When an O atom (of a hydroxyl; neighbours Ga at 1.91 Å (which has 5 O), In at 2.31 Å (3 O); H at 0.967 Å; 0.97 Å from the defect) at interstitial H (charge -1; as a hydroxyl; nearest metals Ga at 2.4 Å, In at 2.6 Å, Ga at 2.7 Å, Ga at 2.9 Å and Zn at 3.1 Å) in a-InGaZnO4 (cooling rate 3 K/ps) is calculated with DFT-r2SCAN (remark: such values missed their lab check; a learned potential made the glass; metals trap two of the electrons, and in HSE06 such forms are almost never as stable as charge +1; the sign means little, as η is near 1), the ¹⁷O quadrupolar coupling constant C_Q is -7.13 MHz and the EFG asymmetry parameter η is 0.96.